| Crystal | Symmetry | System | Theory | Result |
|---|---|---|---|---|
| alpha-lithium oxide | - | O 1s core level | HSE06 | core-level binding energy referenced to the VBM 526.46 eV |
| BaCuScSe₃ (barium copper scandium selenide) | Cmcm, #63 | Se 3d core level, reference: 2H-NbSe2, in space group 194 | r²SCAN | core-level binding energy referenced to the VBM 53.70 eV; core-level binding energy shift 0.60 eV; initial-state CLS -0.10 eV; final-state relaxation component of ΔBE 0.70 eV |
| ordered Ga₀.₅Al₀.₅N | Pmc2₁, #26 | N 1s core level | HSE06 | core-level binding energy referenced to the VBM 394.14 eV |
| CaV2O5 | Pmmn | V 2p3/2 core level | r²SCAN+U | core-level binding energy referenced to the VBM 516.82 eV |